Simulation summary

Crystal; Space group; Method; Result; experimental value
BiMg3Al5Te9; P1; r2SCAN+rVV10; "density 4.49 g/cm³; formation energy with respect to competing phases 8 meV atom⁻¹; E_coh 3.38 eV atom⁻¹"; -
Al2 N4 Sr3; Pnna, #52; DFT-r2SCAN; "density 4.39 g/cm³; formation energy with respect to competing phases -31 meV atom⁻¹; E_coh 4.74 eV atom⁻¹"; Al2 N4 Sr3 (orthorhombic): density 4.38 g/cm³ (single crystal, calculated from lattice parameters)
GdHf3Ti8O23Cl; P1; DFT-r2SCAN; "density 5.73 g/cm³; formation energy with respect to competing phases 67 meV atom⁻¹; E_coh 6.92 eV atom⁻¹"; -
Cl1 Er1 Mo1 O4; C2/m, #12; r2SCAN+rVV10; "density 5.19 g/cm³; formation energy with respect to competing phases -16 meV atom⁻¹"; -
Co1 Cu1 Pt2; P4/mmm, #123; DFT-r2SCAN; "density 15.75 g/cm³; formation energy with respect to competing phases 19 meV atom⁻¹; E_coh 5.15 eV atom⁻¹; D(EF) 0.45 per eV per atom"; -
Pt2 Sn1 Te3; C2/m, #12; DFT-r2SCAN; "density 9.68 g/cm³; formation energy with respect to competing phases 96 meV atom⁻¹; E_coh 3.97 eV atom⁻¹; D(EF) 0.43 per eV per atom"; -
Ge2 Pd6 S1; P-62m, #189; r2SCAN+rVV10; "density 10.22 g/cm³; formation energy with respect to competing phases 88 meV atom⁻¹; E_coh 4.61 eV atom⁻¹; D(EF) 0.31 per eV per atom"; -
Lu3Hf2N4; C2/m; DFT-r2SCAN; "density 12.39 g/cm³; formation energy with respect to competing phases 94 meV atom⁻¹; E_coh 6.74 eV atom⁻¹; D(EF) 0.29 per eV per atom"; -
P1 Se2 Ti2; R-3m, #166; DFT-r2SCAN; "density 4.75 g/cm³; E_coh 4.84 eV atom⁻¹; D(EF) 0.482 per eV per atom"; -
O33 Ta28; P4/mmm, #123; DFT-r2SCAN; "density 11.09 g/cm³; formation energy with respect to competing phases 95 meV atom⁻¹; E_coh 7.46 eV atom⁻¹; D(EF) 0.22 per eV per atom"; -
Ac4Mg7Ge6; C2/m; DFT-r2SCAN; "density 5.82 g/cm³; formation energy with respect to competing phases 7 meV atom⁻¹; E_coh 3.52 eV atom⁻¹; D(EF) 0.28 per eV per atom"; -
Ca5Mg4N6; P21/c; DFT-r2SCAN; "density 2.91 g/cm³; formation energy with respect to competing phases 67 meV atom⁻¹; E_coh 3.97 eV atom⁻¹"; -
Ba2 Bi1 In1 Se5; Cmc21, #36; r2SCAN+rVV10; "density 6.02 g/cm³; formation energy with respect to competing phases -24 meV atom⁻¹; E_coh 4.01 eV atom⁻¹"; density 6.049 g/cm³ (single crystal, 293 K, X-ray density, single-crystal X-ray diffraction)
Al2 Ba1 La9 N8; P4/nmm, #129; DFT-r2SCAN; "density 6.06 g/cm³; formation energy with respect to competing phases 17 meV atom⁻¹; E_coh 5.44 eV atom⁻¹; D(EF) 0.26 per eV per atom"; -
Cd2 Hg2 Se3 Te1; C2, #5; r2SCAN+rVV10; "density 6.83 g/cm³; formation energy with respect to competing phases 35 meV atom⁻¹; E_coh 2.26 eV atom⁻¹"; -
B1 O3 Sb1 Sr3; P63/mmc, #194; DFT-r2SCAN; "density 4.35 g/cm³; formation energy with respect to competing phases -56 meV atom⁻¹; E_coh 5.42 eV atom⁻¹"; -
Fe3 Mn1 N4; Pmc21, #26; DFT-r2SCAN; "density 5.25 g/cm³; formation energy with respect to competing phases 63 meV atom⁻¹; E_coh 4.74 eV atom⁻¹; D(EF) 0.25 per eV per atom"; -
KY2Pt6; P-3m1; DFT-r2SCAN; "density 13.42 g/cm³; formation energy with respect to competing phases 21 meV atom⁻¹; E_coh 5.70 eV atom⁻¹; D(EF) 0.60 per eV per atom"; -
double perovskite Ca2MnWO6; -; r2SCAN+U; "density 5.72 g/cm³; formation energy with respect to competing phases -17 meV atom⁻¹"; -
FeCo47Si23B; P1; DFT-r2SCAN; "density 7.72 g/cm³; formation energy with respect to competing phases 28 meV atom⁻¹; E_coh 5.03 eV atom⁻¹; D(EF) 0.46 per eV per atom"; -
La23PdO24(O2)12; Pm; DFT-r2SCAN; "density 6.05 g/cm³; formation energy with respect to competing phases 32 meV atom⁻¹; E_coh 6.21 eV atom⁻¹"; -
B4 Hf3 In1 Pb1; P3m1, #156; DFT-r2SCAN; "density 11.38 g/cm³; formation energy with respect to competing phases 59 meV atom⁻¹; E_coh 6.18 eV atom⁻¹; D(EF) 0.23 per eV per atom"; -
Ba3SrSc2Nb2O11; P4/mmm; DFT-r2SCAN; "density 5.83 g/cm³; E_coh 6.43 eV atom⁻¹; D(EF) 0.124 per eV per atom"; -
Hf2 O9 Rb1 Y3; P21/m, #11; DFT-PBEsol; "density 6.81 g/cm³; formation energy with respect to competing phases 58 meV atom⁻¹"; -
Ag1 Cs2; P-3m1, #164; r2SCAN+rVV10; "density 2.91 g/cm³; formation energy with respect to competing phases 142 meV atom⁻¹; E_coh 1.43 eV atom⁻¹; D(EF) 0.70 per eV per atom"; -
Y3InSe5; P21/m; r2SCAN+rVV10; "density 5.09 g/cm³; formation energy with respect to competing phases 88 meV atom⁻¹; E_coh 5.05 eV atom⁻¹"; -
Al2 Ni1 O4; Pnma, #62; r2SCAN+U; "density 4.32 g/cm³; formation energy with respect to competing phases 94 meV atom⁻¹"; Al2 Ni1 O4 (Fd-3m): density 4.45 g/cm³ (293 K)
NaAu2; Fd-3m; r2SCAN-L; "density 11.15 g/cm³; D(EF) 0.27 per eV per atom"; -
N5 Tb4 Zr2; P3m1, #156; DFT-r2SCAN; "density 8.79 g/cm³; formation energy with respect to competing phases 42 meV atom⁻¹; D(EF) 0.24 per eV per atom"; -
B2 Fe1 Sc1; Pnma, #62; DFT-r2SCAN; "density 4.99 g/cm³; formation energy with respect to competing phases 89 meV atom⁻¹; E_coh 5.86 eV atom⁻¹; D(EF) 0.18 per eV per atom"; -
N6 O1 Zr6; R3m, #160; DFT-r2SCAN; "density 6.86 g/cm³; formation energy with respect to competing phases 84 meV atom⁻¹; E_coh 7.10 eV atom⁻¹; D(EF) 0.23 per eV per atom"; -
Fe2 Ga1; Pnma, #62; DFT-r2SCAN; "density 8.08 g/cm³; formation energy with respect to competing phases 26 meV atom⁻¹; E_coh 4.15 eV atom⁻¹; D(EF) 0.41 per eV per atom"; -